Computed values

With r2SCAN+D4, we obtain for tetragonal AgMgZnGaS4 (space group I-4, no. 82) a static dielectric constant of 7.9.
With r²SCAN, we obtain for monoclinic Cs3RbCu2AsP (space group Pm, no. 6) (remark: doubtful) a static dielectric constant of 12.1.
Calculations on orthorhombic CaO3 (space group Aea2, no. 41) with PBEsol yield a static dielectric constant of 9.6.
Calculations on rhombohedral SrMg2TeO6 (space group R-3, no. 148) with PBEsol yield a static dielectric constant of 11.9.
With PBEsol, we obtain for monoclinic La4S2TeSeH4 (space group C2/m, no. 12) (biaxially strained by +2.4% in the (001) plane, cell otherwise fixed) a static dielectric constant of 16.4.
Calculations on tetragonal Mg2Cd3ZnS6 (space group P-4m2, no. 115) with PBEsol yield a static dielectric constant of 8.5.
Calculations on orthorhombic CdMg3Se4 (space group Pmm2, no. 25) with SG4 yield a static dielectric constant of 8.0.
With PBEsol, we obtain for CaGeTe2 (space group R-3m) (at 1 GPa) a static dielectric constant of 37.1.
With PBEsol, we obtain for cubic Pb6SiO8 (space group F-43m, no. 216) a static dielectric constant of 11.9.
With r2SCAN+D4, we obtain for tetragonal Na4Be4AsP3 (space group I4mm, no. 107) (at 3 gigapascals) a static dielectric constant of 11.1.
With PBEsol, we obtain for Na2TlInBr4 (space group P2/m) a static dielectric constant of 13.5.
With LDA, we obtain for cubic Ca2RuH6 (space group Fm-3m, no. 225) a static dielectric constant of 11.4.
With PBEsol, we obtain for rhombohedral K4HgSb2 (space group R-3m, no. 166) (remark: doubtful) a static dielectric constant of 8.8.
With PBEsol, we obtain for monoclinic KRbCu2ZrTe4 (space group P2, no. 3) (remark: doubtful) a static dielectric constant of 10.6.
Calculations on alpha-Bi2O3 (space group P21/c) with PBEsol yield a static dielectric constant of 34.2. When Bi2O3 (P21/c) is measured, the static permittivity is 18.2 (298 K, at 2 MHz).
Calculations on orthorhombic Li2SnO3 (space group Cmmm, no. 65) with r²SCAN yield a static dielectric constant of 10.7.
With r²SCAN, we obtain for rhombohedral Ba2CdTeO6 (space group R-3, no. 148) (+2.4% biaxial strain parallel to (0001)) a static dielectric constant of 18.1.
Calculations on rhombohedral Be3Zn2Se5 (space group R3m, no. 160) (using the Be3Zn2S5 cell parameters) with r²SCAN yield a static dielectric constant of 7.5.
With r²SCAN, we obtain for tetragonal In2Te5 (space group I4/m, no. 87) (-1.5% biaxial strain parallel to (001)) a static dielectric constant of 21.2.
Calculations on CsKH2 (space group R3m) (on the lattice of CsRbH2) with r²SCAN yield a static dielectric constant of 9.1.
Calculations on tetragonal AgGaSiSe4 (space group I-4, no. 82) with PBEsol yield a static dielectric constant of 11.0.
Calculations on triclinic MgIn2SeSTe2 (space group P1, no. 1) with r²SCAN yield a static dielectric constant of 9.6.
With PBEsol, we obtain for monoclinic ZrMo2O8 (space group C2/c, no. 15) (-2.25% strain along [001], no Poisson relaxation) a static dielectric constant of 12.9.
With r²SCAN, we obtain for orthorhombic Ba5P4 (space group Cmce, no. 64) (-1.5% biaxial strain parallel to (001)) a static dielectric constant of 22.2.